Crystal	Space group	Method	Remark	Result
NbMo3CN	Imm2	PBEsol	-	DOS near E_F (about ±0.2 eV) 0.419 states/eV per atom; isotropic shear modulus μ (Hill approximation) 165.9 GPa; modulus of elasticity (Hill average) 418.3 GPa; direction-averaged ω_p 3.571 eV; direction-averaged resistivity scaling figure of merit (ρ_0λ) 17.21 10⁻¹⁶ Ω m²; ν_VRH 0.260
Sr3Be3Sb2AsH3	R3	r2SCAN	-	volume per atom 18.2 Å^3/atom
Pb2Hg2Se3Te	P3m1	N12-SX	-	volume per atom 35.8 Å^3/atom
Mn2RuSi	F-43m	PET-OMat-S (machine-learned potential)	-	formation energy -0.40 eV atom⁻¹
HfGa5	Cmmm	vdW-DF3-opt2	-	DOS near E_F (about ±0.2 eV) 0.467 states/eV per atom
SnPbS4	P2_1/c	OFR2	doubtful: the cell and its end members may not have kept one structure	mixing enthalpy with respect to Pa-3 PbS2 and Pa-3 SnS2 -1.428 meV atom⁻¹
Ga6As5Sb	P-4m2	PBEsol	without LO-TO splitting	ω_max(Γ) 270 cm⁻¹
MgAg2SiS4	I-4	HSE06	-	calculated bandgap 2.92 eV